DFT results

tetragonal Th2Ag in I4/mcm, #140, (332) slab
functional: r2SCAN+rVV10
E_vac − E_F: 3.5 eV

V5Si4 in Pnma, (101) surface
functional: r2SCAN
E_vac − E_F: 4.3 eV

orthorhombic La3Cu4Ge4 in Immm, #71, (114) slab
functional: r2SCAN
E_vac − E_F: 3.6 eV

Sc2TiPt3 in Immm, (001) surface
functional: r2SCAN
E_vac − E_F: 3.6 eV

monoclinic BiSc6Te5 in C2/m, #12, (131) slab
functional: r2SCAN+rVV10
E_vac − E_F: 3.2 eV

hexagonal BaMo3Te3 in P63/m, #176, (10-10) slab
functional: r2SCAN+rVV10
E_vac − E_F: 2.8 eV

Cu13Ge2 in P-1, (113) surface
functional: r2SCAN
E_vac − E_F: 4.8 eV

hexagonal SrAu5 in P6/mmm, #191, (30-31) slab
functional: r2SCAN
E_vac − E_F: 4.0 eV

Mg3MnNi2 in Fd-3m, (111) surface
functional: r2SCAN
E_vac − E_F: 3.4 eV

tetragonal Ni3Pd in I4/mmm, #139, (112) slab
functional: r2SCAN
E_vac − E_F: 4.8 eV

Eu3H in P63/mcm, (30-31) surface
functional: r2SCAN
E_vac − E_F: 2.6 eV

FeB-type lanthanum monosilicide, (211) slab
functional: r2SCAN
E_vac − E_F: 2.9 eV

YTaRu2 in Fm-3m, (210) surface
functional: r2SCAN
E_vac − E_F: 3.5 eV

MgAg6Al3 in P21/m, (10-4) surface
functional: r2SCAN
E_vac − E_F: 4.3 eV

tetragonal NbCuSi2 in P4/nmm, #129, (112) slab
functional: r2SCAN
E_vac − E_F: 4.7 eV

orthorhombic Sc3Te in Cmcm, #63, (010) slab
functional: r2SCAN
E_vac − E_F: 3.7 eV

trigonal Fe7Co2 in P-3m1, #164, (01-12) slab
functional: r2SCAN
E_vac − E_F: 4.4 eV

Ti2TlC in P63/mmc, (10-10) surface
functional: PBEsol
E_vac − E_F: 4.0 eV

orthorhombic Sc2SbSe in Pmmn, #59, (012) slab
functional: r2SCAN+rVV10
E_vac − E_F: 3.2 eV

CaF2-type nickel disilicide, (111) slab, without spin polarization
functional: r2SCAN
E_vac − E_F: 4.7 eV
measured: NiSi2 (Fm-3m): work function = 5.03 eV

tetragonal Sc2In3 in P4/m, #83, (310) slab
functional: r2SCAN
E_vac − E_F: 3.8 eV

monoclinic Fe2Co5 in C2/m, #12, (401) slab
functional: r2SCAN
E_vac − E_F: 4.8 eV

trigonal In2CrTe4 in P-3m1, #164, (0001) slab
functional: r2SCAN+rVV10
E_vac − E_F: 3.9 eV

cubic Hf2TcRu in Fm-3m, #225, (110) slab
functional: r2SCAN
E_vac − E_F: 4.4 eV

cubic Ta3Al2C in P4132, #213, (110) slab
functional: r2SCAN
E_vac − E_F: 4.2 eV

tetragonal LaPd2Ga2 in P4/nmm, #129, (103) slab
functional: r2SCAN
E_vac − E_F: 3.8 eV

Rh5AgZn6 in Immm, (100) surface
functional: r2SCAN
E_vac − E_F: 4.7 eV

V5B6 in Cmmm, (081) surface
functional: r2SCAN+rVV10
E_vac − E_F: 4.8 eV

SrPd5 in P6/mmm, (11-20) surface
functional: r2SCAN
E_vac − E_F: 4.0 eV

tetragonal PrNi2Bi2 in P4/nmm, #129, (102) slab, without spin polarization
functional: r2SCAN
E_vac − E_F: 3.6 eV

Hf4PdCu in P4/mmm, (001) surface
functional: r2SCAN
E_vac − E_F: 4.5 eV

PtCu6 in R-3m, (10-17) surface
functional: r2SCAN
E_vac − E_F: 4.8 eV